Relaxed structures from a DFT study of Ag on W's site at the 1/2⟨111⟩ edge dislocation in W (Im-3m)

They can include metastable forms and reference structures, such as a clean host or a free molecule. Learned potentials proposed many of the starting structures, and made any amorphous part.

The defect in the dipole's cell (AgW608), relaxed in PBEsol with the first 430 atoms held:
609
Lattice="39.8148 0 0 0.4843 31.2347 -2.5757 0 0 7.7272" pbc="T T T"
W 19.298 15.622 -1.289
W 0.711 15.689 -1.291
W 3.355 15.82 -1.294
W 16.659 15.759 -1.286
W 6.01 15.929 -1.294
W 14.012 15.882 -1.284
W 8.679 15.984 -1.291
W 11.351 15.967 -1.287
W 0.592 20.234 -1.29
W 3.272 20.339 -1.292
W 16.762 20.297 -1.286
W 5.967 20.417 -1.292
W 11.377 20.444 -1.288
W 14.076 20.389 -1.286
W 8.672 20.455 -1.29
W 0.388 24.712 -1.285
W 3.152 24.807 -1.289
W 16.925 24.777 -1.291
W 5.909 24.88 -1.291
W 8.663 24.918 -1.29
W 11.415 24.911 -1.289
W 14.168 24.861 -1.289
W 40.011 29.091 -1.287
W 3.028 29.21 -1.289
W 17.08 29.177 -1.29
W 5.849 29.31 -1.29
W 14.257 29.289 -1.29
W 8.653 29.368 -1.291
W 11.45 29.361 -1.29
W 5.374 9.097 -0.057
W 7.901 9.272 -0.063
W 0.574 0.068 -0.001
W 17.627 0.074 -0.002
W 3.426 0.197 -0.001
W 14.772 0.211 -0.003
W 6.273 0.311 -0.003
W 11.928 0.324 0
W 9.102 0.365 -0.002
W 26.237 4.12 -0.001
W 29.012 4.095 0
W 31.789 4.123 0.001
W 23.455 4.192 0
W 34.573 4.195 0
W 20.657 4.295 0.002
W 37.372 4.295 -0.003
W 0.37 4.408 -0.006
W 17.84 4.415 0.005
W 3.21 4.536 -0.01
W 14.991 4.553 0.006
W 6.105 4.687 -0.01
W 12.079 4.715 -0.001
W 9.093 4.819 0
W 23.569 8.638 -0.002
W 26.292 8.576 -0.002
W 29.019 8.553 -0.001
W 31.748 8.574 0.001
W 34.474 8.634 0.002
W 20.855 8.729 0.001
W 37.193 8.722 -0.002
W 18.154 8.838 0.008
W 39.901 8.827 -0.008
W 2.76 8.949 -0.023
W 15.489 8.968 0.026
W 10.375 9.293 0.041
W 29.024 13.022 -0.001
W 31.713 13.048 0.002
W 23.664 13.137 -0.005
W 26.338 13.055 -0.004
W 34.39 13.124 0.003
W 37.052 13.234 0.002
W 21.007 13.252 -0.003
W 18.364 13.384 -0.001
W 39.701 13.363 0
W 2.523 13.502 -0.004
W 15.731 13.528 0.002
W 5.157 13.643 -0.005
W 7.801 13.742 -0.004
W 13.098 13.666 0.002
W 10.452 13.753 0
W 18.472 17.949 0.001
W 39.592 17.923 -0.003
W 2.43 18.047 -0.005
W 5.097 18.148 -0.005
W 15.82 18.071 0.002
W 7.779 18.21 -0.003
W 10.468 18.217 0
W 13.151 18.166 0.002
W 39.41 22.452 0.003
W 2.308 22.552 -0.002
W 5.031 22.632 -0.004
W 15.933 22.578 -0.001
W 7.758 22.681 -0.003
W 10.486 22.687 -0.001
W 13.212 22.651 0
W 39.164 26.873 0.003
W 2.158 26.983 0
W 16.072 27.02 -0.002
W 4.952 27.076 -0.002
W 7.733 27.134 -0.003
W 10.508 27.145 -0.002
W 13.285 27.104 -0.001
W 38.972 31.217 -0.001
W 12.895 9.13 0.063
W 7.845 6.914 1.249
W 36.509 2.071 1.286
W 19.623 2.152 1.289
W 39.346 2.193 1.285
W 2.385 2.325 1.284
W 16.77 2.29 1.288
W 13.895 2.44 1.286
W 5.261 2.468 1.286
W 8.141 2.579 1.282
W 11.014 2.568 1.288
W 28.098 6.325 1.287
W 30.85 6.332 1.288
W 22.591 6.436 1.289
W 25.346 6.362 1.287
W 33.605 6.383 1.288
W 19.829 6.534 1.292
W 36.365 6.465 1.286
W 17.058 6.646 1.3
W 39.13 6.564 1.281
W 2.091 6.674 1.271
W 4.908 6.789 1.259
W 14.248 6.765 1.31
W 11.331 6.902 1.325
W 25.418 10.831 1.284
W 28.12 10.79 1.286
W 30.826 10.796 1.288
W 33.528 10.847 1.29
W 22.728 10.913 1.284
W 36.219 10.936 1.29
W 20.054 11.022 1.287
W 38.894 11.047 1.287
W 17.401 11.149 1.293
W 1.731 11.175 1.279
W 4.355 11.326 1.27
W 14.775 11.3 1.302
W 6.958 11.479 1.267
W 9.565 11.543 1.288
W 12.173 11.461 1.306
W 36.124 15.464 1.291
W 20.178 15.576 1.285
W 38.766 15.598 1.287
W 1.592 15.734 1.284
W 17.539 15.714 1.289
W 14.896 15.844 1.292
W 4.239 15.86 1.281
W 12.24 15.945 1.29
W 6.899 15.955 1.283
W 9.57 15.986 1.287
W 38.631 20.154 1.289
W 1.483 20.271 1.284
W 17.653 20.261 1.288
W 4.169 20.369 1.283
W 6.868 20.435 1.285
W 12.278 20.431 1.289
W 14.973 20.361 1.29
W 9.574 20.457 1.287
W 1.309 24.746 1.289
W 4.072 24.835 1.286
W 15.086 24.836 1.286
W 6.828 24.898 1.285
W 9.58 24.921 1.286
W 12.332 24.899 1.287
W 1.141 29.131 1.288
W 18.025 29.135 1.285
W 3.97 29.246 1.286
W 6.786 29.336 1.285
W 12.383 29.343 1.285
W 15.196 29.255 1.286
W 9.586 29.374 1.285
W 3.644 8.994 2.544
W 6.228 9.16 2.504
W 8.746 9.3 2.54
W 18.579 0.028 2.575
W 1.525 0.112 2.575
W 4.377 0.238 2.574
W 15.724 0.166 2.573
W 7.218 0.338 2.571
W 12.874 0.291 2.574
W 10.042 0.362 2.574
W 27.163 4.106 2.575
W 29.937 4.099 2.576
W 32.716 4.143 2.576
W 24.384 4.164 2.575
W 35.505 4.226 2.575
W 21.591 4.258 2.577
W 38.308 4.331 2.572
W 1.313 4.449 2.568
W 18.781 4.373 2.579
W 15.946 4.505 2.583
W 4.167 4.583 2.566
W 7.089 4.737 2.574
W 13.058 4.661 2.581
W 10.076 4.81 2.566
W 24.476 8.614 2.573
W 27.2 8.563 2.574
W 29.928 8.555 2.576
W 32.656 8.59 2.577
W 21.758 8.696 2.575
W 35.381 8.661 2.577
W 19.052 8.8 2.581
W 38.098 8.755 2.572
W 0.982 8.865 2.564
W 16.375 8.921 2.593
W 13.754 9.07 2.625
W 11.222 9.255 2.642
W 27.232 13.038 2.573
W 29.921 13.024 2.576
W 24.554 13.105 2.571
W 32.607 13.068 2.578
W 21.891 13.211 2.572
W 35.28 13.158 2.579
W 19.244 13.339 2.574
W 37.936 13.276 2.577
W 0.766 13.408 2.574
W 16.608 13.479 2.577
W 3.401 13.55 2.571
W 13.976 13.623 2.578
W 6.037 13.683 2.571
W 11.336 13.732 2.577
W 8.685 13.758 2.573
W 37.831 17.834 2.575
W 19.353 17.905 2.576
W 0.66 17.966 2.572
W 16.705 18.033 2.577
W 3.317 18.084 2.57
W 14.043 18.138 2.578
W 5.99 18.174 2.571
W 8.675 18.219 2.573
W 11.364 18.205 2.576
W 0.498 22.487 2.577
W 16.838 22.548 2.574
W 3.215 22.581 2.572
W 14.12 22.63 2.576
W 5.939 22.653 2.572
W 8.667 22.688 2.573
W 11.395 22.68 2.575
W 40.102 26.911 2.577
W 3.09 27.016 2.574
W 17.005 26.986 2.572
W 5.88 27.1 2.573
W 8.658 27.144 2.573
W 11.433 27.137 2.574
W 14.212 27.08 2.574
W 37.07 31.13 2.574
W 3.022 6.712 3.841
W 5.87 6.835 3.829
W 5.223 11.382 3.842
W 7.826 11.514 3.846
W 34.625 1.996 3.863
W 20.57 2.109 3.864
W 37.454 2.111 3.861
W 0.48 2.236 3.86
W 17.724 2.243 3.864
W 3.342 2.372 3.86
W 14.856 2.39 3.862
W 6.223 2.512 3.862
W 11.973 2.532 3.86
W 9.099 2.584 3.859
W 26.263 6.345 3.862
W 29.015 6.322 3.863
W 31.768 6.345 3.864
W 23.51 6.408 3.863
W 34.524 6.407 3.863
W 20.75 6.499 3.866
W 37.286 6.497 3.86
W 0.238 6.599 3.854
W 17.984 6.607 3.872
W 15.193 6.724 3.884
W 8.96 6.919 3.85
W 12.319 6.864 3.899
W 26.318 10.813 3.861
W 29.022 10.786 3.862
W 31.728 10.808 3.864
W 23.624 10.882 3.859
W 34.427 10.874 3.866
W 20.943 10.983 3.861
W 37.113 10.971 3.865
W 18.283 11.105 3.866
W 39.78 11.088 3.86
W 2.609 11.222 3.852
W 15.648 11.246 3.874
W 13.041 11.413 3.883
W 10.437 11.53 3.874
W 21.058 15.53 3.86
W 37.005 15.508 3.865
W 39.646 15.643 3.862
W 18.419 15.668 3.863
W 2.473 15.778 3.858
W 15.778 15.802 3.867
W 5.124 15.897 3.857
W 13.127 15.916 3.867
W 7.788 15.974 3.86
W 10.46 15.981 3.864
W 39.518 20.195 3.863
W 2.377 20.306 3.859
W 15.868 20.331 3.865
W 5.068 20.395 3.859
W 7.77 20.447 3.861
W 13.178 20.412 3.865
W 10.476 20.453 3.863
W 2.231 24.778 3.863
W 16.005 24.808 3.861
W 4.99 24.859 3.861
W 7.746 24.911 3.861
W 10.498 24.919 3.862
W 13.25 24.882 3.862
W 39.063 29.049 3.864
W 2.086 29.171 3.863
W 16.137 29.217 3.861
W 4.91 29.28 3.861
W 13.319 29.319 3.861
W 7.72 29.356 3.861
W 10.518 29.371 3.861
W 16.676 0.12 5.149
W 5.325 0.277 5.149
W 13.822 0.253 5.149
W 8.161 0.356 5.148
W 36.438 4.259 5.149
W 39.246 4.369 5.146
W 2.259 4.491 5.142
W 5.133 4.634 5.141
W 11.078 4.768 5.137
W 25.384 8.593 5.149
W 39.001 8.79 5.146
W 1.873 8.905 5.135
W 4.513 9.043 5.108
W 7.064 9.223 5.073
W 28.128 13.027 5.149
W 25.445 13.078 5.147
W 22.777 13.173 5.147
W 20.125 13.295 5.148
W 1.645 13.455 5.149
W 4.278 13.598 5.146
W 6.918 13.717 5.147
W 38.711 17.879 5.149
W 1.544 18.008 5.147
W 4.206 18.118 5.146
W 6.884 18.195 5.147
W 4.122 22.608 5.147
W 6.848 22.669 5.148
W 6.806 27.119 5.148
W 9.583 27.148 5.149
W 15.141 27.052 5.149
W 39.438 0.025 5.15
W 2.475 0.155 5.151
W 10.984 0.347 5.151
W 25.311 4.14 5.151
W 28.088 4.098 5.151
W 30.863 4.108 5.152
W 22.524 4.224 5.152
W 33.644 4.167 5.151
W 19.72 4.334 5.154
W 16.896 4.459 5.158
W 14.028 4.606 5.156
W 8.095 4.783 5.159
W 28.11 8.556 5.15
W 30.838 8.562 5.152
W 33.565 8.611 5.153
W 22.663 8.666 5.15
W 36.287 8.69 5.151
W 19.952 8.763 5.154
W 17.263 8.878 5.163
W 14.616 9.017 5.187
W 12.057 9.2 5.225
W 9.556 9.3 5.156
W 30.817 13.033 5.152
W 33.499 13.094 5.154
W 36.167 13.195 5.154
W 38.819 13.319 5.152
W 17.486 13.431 5.151
W 14.854 13.577 5.154
W 12.218 13.703 5.154
W 9.568 13.762 5.15
W 17.589 17.992 5.153
W 14.932 18.106 5.154
W 9.572 18.221 5.15
W 12.259 18.189 5.153
W 1.403 22.52 5.151
W 15.027 22.606 5.151
W 9.577 22.69 5.15
W 12.304 22.668 5.151
W 1.223 26.947 5.152
W 4.022 27.047 5.15
W 12.358 27.123 5.15
W 38.021 31.173 5.15
W 35.567 2.032 6.438
W 21.515 2.067 6.44
W 18.675 2.197 6.44
W 38.399 2.151 6.436
W 1.431 2.28 6.436
W 15.814 2.339 6.439
W 4.301 2.42 6.437
W 12.933 2.49 6.436
W 7.182 2.55 6.436
W 10.057 2.582 6.439
W 27.181 6.332 6.438
W 29.933 6.325 6.439
W 24.428 6.383 6.439
W 32.686 6.362 6.44
W 35.444 6.435 6.438
W 21.671 6.467 6.441
W 38.208 6.53 6.435
W 1.163 6.636 6.426
W 18.907 6.569 6.446
W 3.961 6.749 6.413
W 6.849 6.882 6.393
W 27.219 10.799 6.437
W 29.924 10.788 6.439
W 32.629 10.825 6.441
W 21.835 10.947 6.436
W 24.52 10.855 6.435
W 35.324 10.903 6.442
W 38.005 11.008 6.439
W 0.849 11.131 6.433
W 19.167 11.063 6.44
W 16.523 11.196 6.447
W 3.483 11.273 6.424
W 6.089 11.435 6.417
W 8.694 11.537 6.429
W 35.241 15.422 6.443
W 21.938 15.485 6.435
W 37.886 15.553 6.44
W 16.128 6.685 6.456
W 13.293 6.811 6.466
W 10.273 6.922 6.451
W 13.906 11.357 6.457
W 11.304 11.501 6.455
W 27.282 19.746 -1.312
W 29.892 19.72 -1.274
W 32.5 19.813 -1.267
W 24.678 19.873 -1.31
W 22.065 20.04 -1.3
W 35.109 19.971 -1.276
W 37.746 20.111 -1.285
W 19.425 20.18 -1.291
W 25.281 24.408 -1.319
W 34.649 24.495 -1.262
W 22.468 24.557 -1.307
W 37.438 24.605 -1.277
W 19.686 24.675 -1.296
W 25.664 28.748 -1.293
W 28.548 28.653 -1.285
W 31.431 28.704 -1.277
W 34.309 28.834 -1.283
W 22.785 28.901 -1.289
W 19.922 29.046 -1.29
W 37.17 28.965 -1.285
Ag 28.481 24.346 -1.248
W 31.81 24.362 -1.244
W 26.516 22.037 -0.079
W 26.377 17.536 -0.006
W 29.026 17.484 -0.003
W 31.676 17.531 0.002
W 34.316 17.647 0.003
W 23.739 17.661 -0.006
W 21.108 17.809 -0.002
W 36.95 17.788 0.001
W 29.028 21.954 0
W 23.962 22.213 -0.04
W 34.078 22.2 0.036
W 36.723 22.336 0.013
W 21.325 22.363 -0.015
W 18.641 22.48 -0.005
W 27.503 26.517 0.05
W 30.532 26.464 -0.004
W 24.569 26.632 -0.01
W 33.487 26.622 0.012
W 21.703 26.782 -0.008
W 36.347 26.754 0.009
W 18.875 26.911 -0.004
W 27.615 30.888 -0.001
W 30.438 30.887 0.004
W 24.778 30.984 0.002
W 33.276 30.972 0.002
W 21.922 31.121 0.001
W 36.124 31.091 -0.001
W 31.517 22.034 0.069
W 26.265 24.379 1.246
W 25.278 1.921 1.288
W 28.078 1.871 1.289
W 30.874 1.888 1.289
W 22.46 2.025 1.288
W 33.685 1.965 1.289
W 25.47 15.326 1.28
W 28.136 15.263 1.285
W 30.808 15.271 1.29
W 33.472 15.349 1.293
W 22.818 15.439 1.282
W 28.153 19.711 1.273
W 30.76 19.736 1.301
W 25.547 19.823 1.263
W 33.367 19.869 1.308
W 22.94 19.991 1.273
W 35.986 20.021 1.297
W 20.309 20.137 1.282
W 32.769 24.416 1.326
W 23.402 24.515 1.269
W 35.587 24.531 1.308
W 20.609 24.637 1.275
W 38.361 24.642 1.296
W 17.845 24.745 1.284
W 26.627 28.7 1.293
W 29.514 28.651 1.3
W 32.384 28.738 1.29
W 23.744 28.847 1.287
W 35.264 28.878 1.291
W 20.874 29 1.286
W 38.118 29.008 1.29
W 29.865 24.26 1.362
W 27.35 21.971 2.498
W 24.824 22.161 2.522
W 27.258 17.507 2.57
W 29.91 17.488 2.577
W 24.617 17.615 2.57
W 32.557 17.566 2.578
W 35.194 17.695 2.579
W 21.985 17.76 2.571
W 29.835 21.932 2.631
W 32.353 22.097 2.631
W 34.951 22.25 2.602
W 22.21 22.317 2.554
W 19.54 22.443 2.568
W 37.614 22.375 2.586
W 28.545 26.387 2.582
W 31.552 26.519 2.58
W 25.541 26.566 2.58
W 22.651 26.736 2.568
W 34.449 26.67 2.587
W 37.289 26.794 2.583
W 19.815 26.87 2.57
W 25.723 30.948 2.577
W 28.555 30.871 2.578
W 31.383 30.911 2.579
W 34.223 31.009 2.575
W 22.875 31.074 2.578
W 20.017 31.215 2.575
W 26.416 19.777 3.843
W 23.81 19.932 3.843
W 27.224 24.283 3.798
W 24.338 24.468 3.834
W 21.535 24.596 3.849
W 26.213 1.899 3.865
W 29.008 1.868 3.865
W 31.809 1.909 3.865
W 23.4 1.987 3.863
W 26.357 15.297 3.858
W 29.026 15.258 3.862
W 31.696 15.292 3.868
W 23.7 15.398 3.856
W 34.356 15.384 3.868
W 29.02 19.7 3.867
W 31.63 19.771 3.884
W 34.235 19.923 3.878
W 21.187 20.091 3.855
W 36.864 20.067 3.87
W 18.54 20.221 3.863
W 30.825 24.34 3.919
W 33.711 24.457 3.89
W 36.515 24.568 3.88
W 18.765 24.711 3.857
W 39.283 24.677 3.869
W 27.585 28.664 3.86
W 30.469 28.665 3.868
W 24.711 28.79 3.867
W 33.349 28.786 3.868
W 36.217 28.922 3.867
W 21.829 28.95 3.862
W 18.974 29.091 3.861
W 28.142 17.491 5.149
W 25.496 17.572 5.145
W 22.862 17.71 5.146
W 28.17 21.973 5.12
W 25.664 22.091 5.079
W 23.087 22.265 5.121
W 20.432 22.406 5.142
W 17.74 22.515 5.148
W 29.576 26.475 5.12
W 23.61 26.684 5.144
W 20.756 26.827 5.145
W 17.94 26.95 5.148
W 30.793 17.504 5.153
W 33.436 17.604 5.154
W 36.071 17.741 5.153
W 20.23 17.857 5.15
W 30.674 21.977 5.212
W 33.21 22.149 5.197
W 35.832 22.294 5.17
W 38.511 22.413 5.158
W 26.554 26.495 5.164
W 32.524 26.576 5.168
W 35.399 26.712 5.163
W 38.23 26.835 5.156
W 26.67 30.913 5.151
W 29.495 30.873 5.157
W 32.326 30.936 5.153
W 23.825 31.028 5.152
W 35.173 31.05 5.151
W 20.97 31.168 5.152
W 27.147 1.879 6.441
W 29.941 1.876 6.44
W 32.747 1.935 6.441
W 24.341 1.952 6.44
W 27.246 15.276 6.435
W 29.917 15.26 6.441
W 32.585 15.316 6.443
W 24.584 15.359 6.433
